The adsorbed product of the step O-SbI2* + H2O → O-SbI(OH)* + HI (earlier: SbI3 binds at O-H and loses I as HI) on silanol-terminated SiO₂ (α-cristobalite, (101) face) with 4.9 single ≡Si–OH sites per nm² (surface coverage 0.61 nm⁻²) was studied in r2SCAN on r2SCAN+rVV10 geometries (remark: the product may have lower forms), where its E_vac(with adsorbate) − E_vac(without adsorbate) equals -0.27 eV.

Reacted H2O2 (split into HO2 (on Hf) and H (on O)) on bare, unpassivated (001) surface of the monoclinic polymorph of HfO₂ (surface coverage 0.95 nm⁻²) was studied in r2SCAN on r2SCAN+rVV10 geometries (remark: the surface is metastable, as it has a lower form; other products may be lower), where its E_vac(with adsorbate) − E_vac(without adsorbate) equals 0.09 eV.